| compound | space group | method | calculated band gap Eg [eV] |
|---|---|---|---|
| C14 HfAl2 | P6_3/mmc, no. 194 | r2SCAN | 0.00 |
| orthorhombic rubidium zinc telluride (Rb2Zn3Te4) | Ibam, no. 72 | HSE06 | 2.62 |
| monoclinic lanthanum sulfide bromide | P2_1/c, no. 14 | DD-r²SCANH with spin-orbit coupling | 4.43 |
| monoclinic LiScAs2O7 | C2, no. 5 | HSE06 | 5.98 |
| tetragonal lutetium silver sulfide (LuAgS2) | I4_1md, no. 109 | HSE06 | 1.91 |
| tetragonal sodium indium bromide (Na4InBr5) | I4/m, no. 87 | HSE06 | 3.23 |
| Bi2PoTe2 | R-3m | HSE06 | 0.51 |
| MAX-phase Ti2GaC | - | PBEsol | 0.00 |